When K2Pb2Ge2O7 (#147) is calculated with r2SCAN+rVV10, the bulk modulus K is 47 GPa.

We ran r²SCAN on lithium lanthanum double tungstate (#2) and found that its bulk modulus K is 78 GPa.

We ran r²SCAN on BiCuS (P1) and found that its bulk modulus K is 37 GPa.

When the (112) surface plane of CrAl3 (#139) (spin polarisation off) is calculated with r²SCAN, the workfunction is 4.40 eV.

We ran r²SCAN on LuHfRu2 (#225) and found that its shear modulus is 84 GPa and its Young's modulus E is 218 GPa.

We ran r²SCAN on Ca4Cu3Si (#25) and found that its E_f is -0.23 eV/atom.

We ran r²SCAN on MgSnAsP (#24) and found that its density is 3.93 g/cm3, its energy above the convex hull of competing phases is 3 meV per atom and its atomisation energy per atom is 3.22 eV/atom.

When Rb3PaSe4 (Cmmm) is calculated with r2SCAN+rVV10, the density is 4.80 g/cm3, the energy above the convex hull of competing phases is 41 meV per atom and the atomisation energy per atom is 4.07 eV/atom.

When the (0001) surface plane of KCu4As2 (#166) is calculated with the study of adsorption in HSE06+D4 (starting from r2SCAN's structures), the hydrogen adsorption energy E_ads at the HSE06-D4 level is 0.42 eV, the HSE06-D4 adsorption energy of CO is -0.37 eV and the HSE06+D4 adsorption energy difference ΔE_H* − ΔE_CO* is 0.79 eV.

When Sr15BeIn16O40 (P1) is calculated with r2SCANh, the calculated bandgap energy is 2.00 eV.

When Hf3C2As (P63/mmc) is calculated with r²SCAN, the V/N is 14.7 A^3/atom.

We ran r²SCAN on CsPrO2 (P63/mmc) and found that its density is 6.15 g/cm3 and its energy above the convex hull of competing phases is -70 meV per atom.

When BaMg2S3 (Immm) is calculated with r2SCAN+rVV10, the bulk modulus K is 60 GPa.

When Pu2Ir3Ga (R-3m) is calculated with r²SCAN, the V/N is 18.0 A^3/atom.

When Mg8Cd4Zn4TeS15 (Cm) is calculated with r2SCANh, the calculated band gap including spin-orbit coupling is 2.89 eV, the density is 3.42 g/cm3 and the energy above the convex hull of competing phases is 48 meV per atom.

We ran r²SCAN on NaRh2O4 (Pnma) (remark: the magnetic order is undecided) and found that its net magnetic moment μ is 0.14 Bohr magnetons per atom.